Crystal & Symmetry & System & Method & Remark & Maximum local spin moment [μ_B] \\
\hline
CaAcOsO6 & P312 & - & DFT-HSE06 & - & 0.677 \\
o-ErMnO₃ & - & - & DFT-r2SCAN & - & 3.691 \\
CaCoF₄(001) slab & #88 & 5.5 Å slab & DFT-HSE06 & - & 2.655 \\
YLF (LiYF₄) & - & Hf on the Y site, 1 out of 4 & DFT-HSE06 & doubtful & 0.517 \\
CuMoO₄ & #63 & - & r2SCAN+rVV10 & - & 0.710 \\
Mn₂Al₃Si₂(010) slab & #8 & 4.5 Å slab & DFT-PBEsol & doubtful & 2.528 \\
Sr₂Fe₂OSe₂F₂(100) slab & #139 & 4.0 Å slab & DFT-HSE06 & - & 3.466 \\
zircon-type TmVO₄ & - & - & DFT-PBEsol & - & 1.874 \\
NaCeSe₂ & #166 & - & TASK & - & 1.013 \\
Ta₂VO₆(100) slab & #136 & 9.5 Å slab & DFT-r2SCAN & not the ground state & 2.237 \\
MnNiF₆ & #148 & - & MVS & - & 3.040 \\
Hf2SSe3 & - & neutral Se vacancy (site 2 of 3) in a sheet, 36-atom cell & HSE12 & - & 0.224 \\